First-principles data

* SrTa4O11 (space group P6322): the Bethe-Salpeter equation (on r2SCAN's bands) S_1 exciton binding energy (BSE) 0.685 eV, energy of the lowest singlet exciton relative to the lowest triplet 82.1 meV, f_osc (first bright exciton, optimal polarization) 3.5 per nm³, first bright exciton's total oscillator strength 1.15 per nm³, splitting between the lowest singlet and the first non-dark singlet 0.000 meV, E(first bright exciton) − E(S_1) 62 meV
* ScGaO3 (space group #185), gap: HSE06: the Bethe-Salpeter equation (on r2SCAN's bands) S_1 exciton binding energy (BSE) 0.296 eV, E(first bright exciton) − E(S_1) 97 meV, splitting between the lowest singlet and the first non-dark singlet 97 meV, first bright exciton's total oscillator strength 1.33 per nm³, f_osc (first bright exciton, optimal polarization) 1.3 per nm³, energy of the lowest singlet exciton relative to the lowest triplet 44.2 meV